Computed values

| Formula | Case | Functional | Remark | F binding energy, EF at the valence band top of GaN, reference interstitial F 4.9 Å into GaN, positive when bound [eV] | ΔEb (positive if bound) with respect to F_i 4.9 Å deep in the GaN, EF at midgap(GaN) [eV] | F binding energy, interstitial reference 4.9 Å into the GaN (positive = bound), n-type limit with EF at the GaN CBM [eV] |
|---|---|---|---|---|---|---|
| V_N–F pair near the SiO2/GaN heterointerface on the polar faces | at a depth of 3.9 Å in GaN, measured from interface 1 between its Ga face (0001) and SiO2 | DFT (r2SCAN) | one site in one model; not checked against measurements | 6.77 | 4.41 | 2.76 |